Computed values

| Crystal | Symmetry | Case | Method | Formation energy [eV] |
|---|---|---|---|---|
| Ni2GeSi | Pmm2 | neutral Si vacancy, 32-atom cell, from the pure elements | PET-OMAD-S (machine-learned potential) | 2.2 |